crystal	space group	case	method	remark	result
monoclinic HfO2	P21/c	F on O's site next to In on Hf's site, charge -1, spin 1/2, on the O site with 3 Hf at a mean 2.08 Å, about C1 symmetry, nucleus: Hf with 7 O at 2.06 to 2.24 Å, 4.01 Å from the atom with the most spin	HSE06	this charge is never the stable one; the isotropic part lacks core polarization	isotropic ¹⁷⁷Hf hyperfine coupling a 8.10 MHz; axial ¹⁷⁷Hf hyperfine coupling b (A∥ = a + 2b) 0.72 MHz
the gas-phase silylation WOF4 + SiHCl3 → WO(SiCl3)F3 + HF	-	-	ωB97X-D3(BJ)	-	W-F distance (reacting bond in the first reactant) 1.85 Å; W-F Mayer bond order (reacting bond in the first reactant) 1.02; Hirshfeld charge on the W in the first reactant 1.01 e; H-Si distance (reacting bond in the second reactant) 1.47 Å; H-Si Mayer bond order (reacting bond in the second reactant) 0.94
an O vacancy with Mg in place of Hf beside it near the interface of amorphous HfO2 on amorphous SiO2	-	1.2 Å into the amorphous HfO2 from interface 1	HSE06	one site in one model; a metastable level; a nearby site is lower; a lower state of another sort isn't counted; this method missed its lab check	transition level above valence band of amorphous HfO2 (-1/-2) 4.53 eV
amorphous In-Zn oxide (In:Zn = 1:1)	-	Zn atom (bonded to 4 O at 1.92 to 2.04 Å), defect-free, quenched sample 6	r2SCAN	such values missed their lab check; a learned potential made the glass	quadrupole coupling C_Q of ⁶⁷Zn 28.9 MHz; field-gradient asymmetry η 0.21